DFT results

Calculations on Ta₂S₅ (Immm, #71) with r2SCAN+rVV10 yield a volume of 21.4 Å³/atom.
With PBEsol+DMFT at 600 K with a fixed double counting, we obtain for Sc₆RuTe₂ (P6̄2m, #189) a magnetic ions' share of the states at the poorer edge of the gap by DMFT, taken as 0 if there is no gap or a wide band sets it of 0.00 %.
With r2SCAN+rVV10, we obtain for NiGaTe2 (I-42d) a net magnetic moment of 0.12 μB/atom.
With r2SCAN meta-GGA, we obtain for BeB₂ON₂ (P3m1, #156) a formation energy of -1.80 eV/atom.
With r2SCAN meta-GGA, we obtain for the (100) surface of Ru2MnAl (Fm-3m) a surface energy of 2.75 J/m2.
Calculations on InMoO₃ (P2₁/c, #14) with r2SCAN meta-GGA yield a formation energy of -1.80 eV/atom.
With r2SCAN+U, we obtain for the (211) surface of Rh2O3(II)-type Fe2O3 (Pbcn) a surface energy of 1.27 J/m2. Measurements on Fe2O3 (R-3c) find a mean surface energy of 1.35 J/m² (300 K).
With r2SCAN meta-GGA, we obtain for FeAl₂Ge (P4₂/mnm, #136) a largest atomic moment of 1.08 μB, a magnetisation of 0.19 T, a size of the spin polarisation at Fermi level of 78 % and a lead of parallel spins over the best other order of 35 meV per magnetic atom.
With r2SCAN+DMFT at 600 K with a fixed double counting, paramagnetic, we obtain for Nb₃V₂N₆ (P6₃/mcm, #193) (double counting: fixed, bands: r2scan, kelvin: 600) a paramagnet's gap by DMFT of 0.0 eV, a mass enhancement by DMFT of 1.37, a paramagnet's largest lasting local moment along one axis by DMFT of 0.33 μB and a largest instantaneous local moment along one axis by DMFT of 1.70 μB.
With r2SCAN meta-GGA, we obtain for Si₂O₃ (R3̄c, #167) a density of 2.27 g/cm³ and a cohesive energy of 6.16 eV/atom.
Calculations on MgPtIn (P6₃/mmc, #194) with a learned potential, on a structure that the potential relaxed and DFT didn't yield a volume by a learned potential, on a structure that it relaxed and DFT didn't of 18.00 Å³ per atom, a formation energy by a learned potential, on a structure that it relaxed and DFT didn't of -0.559 eV per atom and an energy above rivals by a learned potential, on a structure that it relaxed and DFT didn't of 61 meV per atom.
Calculations on FeTaO4 (I41md) with r2SCAN+U yield a volume of 11.1 Å³/atom.